DFT results

DFT-PBEsol gives a sheet of Bi3SbTe6 an average electron effective mass of 0.09 mₑ.

r2SCAN+rVV10 predicts that tetragonal WO<sub>3</sub> (space group P4/nmm) (+1.5% uniaxial strain along [001]) (remark: doubtful) has an average electron effective mass of 0.26 mₑ. In the lab, unstrained WO3 (P21/c) shows an electron mass of 0.9 m_e (298 K, approximate value).

DFT (LDA) gives W<sub>3</sub>MoSe<sub>6</sub>Te<sub>2</sub> (space group P3m1) an average electron effective mass of 0.53 mₑ.

DFT-PBEsol predicts that ordered Sn<sub>0.25</sub>Si<sub>0.75</sub>O<sub>2</sub> (space group P3m1) has an average electron effective mass of 0.77 mₑ.

DFT-PBEsol gives Zn<sub>2</sub>SnO<sub>4</sub> (space group Pbam) (+0.5% biaxial strain in the (001) plane) an average electron effective mass of 0.16 mₑ. In experiments on unstrained Zn2SnO4 (Fd-3m), the electron mass is 0.23 m_e.

DFT (LDA) gives AlB<sub>5</sub>N<sub>6</sub> (space group P-62m) (+3% uniaxial strain along [1-100], other dimensions held) an average electron effective mass of 0.93 mₑ.

MS2 gives ordered Al<sub>0.5</sub>Ga<sub>0.5</sub>Sb (space group P3m1) an average electron effective mass of 0.06 mₑ.

DFT-r2SCAN gives Hf<sub>3</sub>Ge<sub>2</sub>SiN<sub>8</sub> (space group Pm) an average electron effective mass of 0.42 mₑ.

DFT-PBEsol predicts that ordered Na<sub>0.4</sub>Li<sub>0.6</sub>F (space group I4/mmm) (+3% biaxial strain in the (001) plane) has an average electron effective mass of 0.77 mₑ.

DFT-r2SCAN predicts that MgCd4Zn3O8 (space group Pm) has an average electron effective mass of 0.15 mₑ.

GLLB-SC gives SrAl2TiO6 (space group R32) (remark: doubtful) an average electron effective mass of 2.23 mₑ.

DFT-PBEsol predicts that In2ClBr (space group Amm2) has an average electron effective mass of 0.20 mₑ.

RPBE gives BaSrTi<sub>2</sub>O<sub>6</sub> (space group P4/mmm) (+2.4% uniaxial strain along [100]) an average electron effective mass of 0.61 mₑ.

LAK gives MgGeNP (space group P3m1) (+1% uniaxial strain along [11-20]) an average electron effective mass of 0.33 mₑ.

WC gives Al3AsSb2 (space group P3m1) (-3% biaxial strain in the (10-10) plane) (remark: doubtful: the gap is so narrow that the bands may be inverted) an average electron effective mass of 0.11 mₑ.

DFT-PBEsol gives half-Heusler HfPtGe an average electron effective mass of 1.00 mₑ.